[MACE-MPA-0 (machine-learned potential)] trigonal As2GaIn (space group P3m1), V_{As}× center (site 3 of 6), 48-atom supercell, referenced to the pure elements: formation energy = 2.4 eV
[PBEsol] orthorhombic AlGaN2 (space group C222), Ga_{Al}× center, biaxially strained by -1.5% in the (110) plane ({100} in cubic notation), cell of 32 atoms: mean outward shift of the defect site's first shell of neighbours = 0.047 Å, largest shift of a host atom = 0.047 Å
[LDA] InAlN2 (space group P3m1) (remark: doubtful: it includes the strain energy of another functional's geometry): formation energy = -1.0 eV per atom
[r2SCAN] orthorhombic AlB2N3 (space group Cmc2_1), N_{i}× center, 48-atom supercell, referenced to the pure elements (remark: doubtful: it includes the strain energy of another functional's geometry): formation energy = 4.1 eV
[PBEsol] tetragonal Ge2Hf3 (space group P4/mbm), V_{Hf}× center (6-fold site), 30-atom supercell: density of states within about 0.4 eV of the Fermi level = 0.644 states/eV per atom
[LDA] LiNbO2 (space group P63/mmc), neutral O interstitial, 32-atom cell, from the pure elements: formation energy = 1.3 eV
[revPBE+D3(BJ)] rhombohedral CdMgS5Zn3 (space group R3m), (11-20) surface plane, 7.8 Å thick film (remark: doubtful: it includes the strain energy of another functional's geometry): surface energy = 0.8 J/m²
[PBE] B20 iron monosilicide, Sn_{Si} center, 1 out of 16: lattice constant a = 4.523 Å, mean distance from the doped site to its 13 nearest neighbours = 2.677 Å, change in volume per atom = 3.996 %
[revPBE] 3R-tantalum disulphide, two-dimensional crystal, 2 ML: density of states within about 0.2 eV of the Fermi level = 0.722 states/eV per atom
[PBEsol] monoclinic HgMg2SeTe3Zn (space group Pm): density = 5.267 g/cm³, mean distance to the nearest neighbour = 2.653 Å, lattice constant a = 7.664 Å, lattice constant b = 4.413 Å, lattice constant c = 7.665 Å, β of the conventional cell = 109.3 °
[PBEsol] hcp lanthanum metal, (10-10) surface plane, 12.7 Å thick film: surface energy = 0.8 J/m²
[HSE06@PBE] tetragonal lead tungsten oxide, (001) surface plane, 5.8 Å thick film (remark: doubtful: the step to a band edge, which was taken from another method's bands, may not hold here): computed smallest direct gap = 4.094 eV [measured: bulk PbWO4 (scheelite, I41/a): band gap = 3.9 eV]